Simulation summary

Compound & Space group & Case & Theory & Remark & Result \\
\hline
Pb$_{4}$SSe$_{4}$Sn & R3m, #160 & - & PET-MAD-S 1.6 (machine-learned potential) & without LO-TO splitting & top optical phonon 210 cm⁻¹ \\
Ru$_{2}$VZn & P4/mmm, #123 & neutral vacant vanadium site, supercell of 32 atoms & r2SCAN & - & mean outward shift of the defect site's first shell of neighbours -0.025 Å; largest shift of a host atom 0.071 Å \\
CdSnSb2 & I-42d & (110) surface, 18.4 Å film & HISS+SOC & - & electron affinity 4.30 eV \\
Ti3Fe4P4 & Immm & Mo substituting for Ti (6-fold site), 1 in 9 & r2SCAN & - & lattice constant a 3.558 Å; lattice constant b 6.305 Å; lattice constant c 11.69 Å; mean distance from the doped site to its 6 nearest neighbours 2.578 Å; change in volume per atom -0.373 % \\